DFT results

Manganese replacing tellurium in InSiTe3 [No. 162] (1 in 18) was studied in r²SCAN+D3(BJ) (remark: doubtful: the moment doesn't fit the electron count, so bands are partly filled on this k-mesh), where its net spin moment of the cell equals 3.25 μB and its largest spin moment on one atom equals 4.082 μB. A neutral antimony monovacancy (9-fold site) in Cs3KAg2Sb2 [No. 6] (32-atom cell) was studied in DFT (PBEsol) (remark: doubtful: the moment doesn't fit the electron count, so bands are partly filled on this k-mesh), where its net spin moment of the cell equals 0.516 μB and its largest spin moment on one atom equals 0.033 μB. Within DFT (PBEsol), a neutral cadmium antisite on the aluminum site in Cd4Al6O12S [No. 217] (46-atom cell) is found to have a net spin moment of the cell of 1 μB and a largest spin moment on one atom of 0.144 μB. Within TASK, Sb substituting for Sn in CdZnSnSe4 [I-4] (1 in 5) is found to have a net spin moment of the cell of 0.984 μB and a largest spin moment on one atom of 0.142 μB. Antimony replacing zinc (site 2 of 3) in Mg3Zn3S4Se2 [No. 156] (1 in 12) was studied in r2SCAN meta-GGA, where its net spin moment of the cell equals 1 μB and its largest spin moment on one atom equals 0.335 μB. F substituting for O (next to 1 Mo) in NaH3Co2Mo2O10 [C2/m] (1 in 20) was studied in DFT (PBEsol) (remark: doubtful: the cell isn't fully relaxed), where its net spin moment of the cell equals 11 μB and its largest spin moment on one atom equals 2.415 μB. Within N12, aluminum replacing manganese in Mg3MnO4 [No. 65] (1 in 8) (remark: doubtful: the moment doesn't fit the electron count, so bands are partly filled on this k-mesh) is found to have a net spin moment of the cell of 5.079 μB and a largest spin moment on one atom of 4.269 μB. Within r2SCAN meta-GGA, Cr substituting for Al in double perovskite Sr2AlTaO6 [Fm-3m] (1 in 4) is found to have a net spin moment of the cell of 3 μB and a largest spin moment on one atom of 2.735 μB. A neutral niobium monovacancy in barium aluminum niobate [No. 123] (40-atom cell) was studied in r²SCAN-L, where its net spin moment of the cell equals 5 μB and its largest spin moment on one atom equals 0.534 μB. Sb substituting for Hf in Ba4HfO6 [R-3c] (1 in 4) was studied in DFT-LDA, where its net spin moment of the cell equals 0.993 μB and its largest spin moment on one atom equals 0.200 μB. Within PBEsol+SOC, rhenium replacing tin in SnSb2Te4 [No. 166] (1 in 4) (remark: doubtful: the moment doesn't fit the electron count, so bands are partly filled on this k-mesh) is found to have a net spin moment of the cell of 0.879 μB, a largest spin moment on one atom of 0.489 μB and a largest orbital moment on one atom, in size of 0.308 μB. A neutral indium monovacancy (site 4 of 6) in In6GaAlN8 [No. 8] (32-atom cell) was studied in r²SCAN+D3(BJ)-ATM, where its net spin moment of the cell equals 3 μB and its largest spin moment on one atom equals 0.715 μB. A neutral lithium interstitial in MgVO2 [No. 12] (32-atom cell) was studied in optPBE-vdW (remark: doubtful), where its net spin moment of the cell equals 0.270 μB and its largest spin moment on one atom equals 2.209 μB. Within DFT (PBEsol), rhenium replacing tungsten in ReO3-type tungstia (11.1% Re) (remark: doubtful) is found to have a net spin moment of the cell of 0.179 μB and a largest spin moment on one atom of 0.022 μB. Within DFT (PBEsol), manganese replacing germanium in chalcopyrite zinc germanium diarsenide [No. 122] (1 in 8) is found to have a net spin moment of the cell of 3 μB and a largest spin moment on one atom of 3.012 μB. Gallium replacing titanium in Rb2Cu2TiS4 [No. 132] (1 in 4) was studied in DFT (PBEsol) (remark: doubtful: the moment doesn't fit the electron count, so bands are partly filled on this k-mesh), where its net spin moment of the cell equals 0.848 μB and its largest spin moment on one atom equals 0.082 μB.